Computed values

Within RPBE on rescaled r2SCAN geometries, the point defect Arᵢ in Mo₃Si (Pm-3n, No. 223) (Ar(g) → Ar at the minimum-energy site, neighbors: 3 Mo, 2 Si) (remark: not checked against measurements; the small cell strains the interstitial, raising its energy) is found to have a solution energy (without zero-point energy) of 13.55 eV and a solution energy (with zero-point energy from r2SCAN) of 13.61 eV.
an extra Zn atom in amorphous Mo2C (relaxed from the largest voids, mean over sites) was studied in r2SCAN (remark: not checked against measurements; a learned potential made the glass), where its solution energy (against bulk Zn) equals 1.57 eV.
One N2 molecule in borosilicate glass with four B to 15 Si (modelled as Si30B8O72) (at one cell's lowest site, centred 3.21 Å from the nearest atom of the undisturbed glass, closest contact N to B 3.11 Å) was studied in r2SCAN+rVV10 (remark: not checked against measurements; the glass is a bond-switching model), where its solution energy (from the free gas, negative if bound) equals -0.32 eV and its zero-point correction to the solution energy equals 0.02 eV.
Within r2SCAN+rVV10 on r2SCAN geometries, an extra Mo atom in amorphous sp²-bonded BN (charge state q = +2, electron chemical potential at midgap, average over the cells' most stable sites) (remark: not checked against measurements; the glass is a bond-switching model; the glass settled further in some cells) is found to have a solution energy (against bulk Mo) of 3.07 eV and a solution energy (against a free Mo atom) of -2.91 eV.